| compound | space group | system | method | result |
|---|---|---|---|---|
| WMoB | Fmmm | - | r2SCAN meta-GGA | D_calc 13.18 g cm⁻³; E_hull (compound itself excluded from the hull) 47 meV atom⁻¹; cohesive energy 6.89 eV atom⁻¹; density of states at the Fermi energy 0.60 per eV per atom |
| Rb2TiTeO6 | R3, No. 146 | - | HSE06 hybrid DFT | computed electronic band gap 3.95 eV |
| Y5S6 | C2/m | - | r2SCAN meta-GGA | elastic shear modulus 50 GPa; Young's modulus 123 GPa |
| TlPO4 | Cmcm, No. 63 | - | DD-RSH-CAM | computed Eg (DD-RSH-CAM) 4.13 eV |
| CuHg2InSe4 | Cm, No. 8 | (010) surface plane | r2SCAN meta-GGA | surface energy σ 0.24 J/m2 |
| rock salt VN | Fm-3m, No. 225 | - | r2SCAN meta-GGA | magnetization M 0.00 μB/atom |
| Ca3Au2Bi2 | Immm, No. 71 | - | r2SCAN meta-GGA | D_calc 7.72 g cm⁻³; E_hull (compound itself excluded from the hull) 92 meV atom⁻¹; cohesive energy 3.33 eV atom⁻¹; density of states at the Fermi energy 0.38 per eV per atom |
| Sc2Ta3Ge4 | P2_1/c, No. 14 | - | r2SCAN meta-GGA | volume per atom 17.5 Å³ per atom |